Computed values

first-order quasi-harmonic phonons in HSE06 (with r2SCAN's k-mesh correction) predicts that Cs₂MgS₂ [No. 72] has a proportion of the positive thermal expansion contribution cancelled by negative-Grüneisen phonons at room temperature in HSE06 of 0.00 %.